- behierite (TaBO₄): r²SCAN+rVV10 formation energy -2.99 eV per atom
- Cs2TlSb (Fm-3m): HSE06 (remark: without LO-TO splitting) highest phonon wavenumber at q = 0 (without LO–TO splitting) 75 1/cm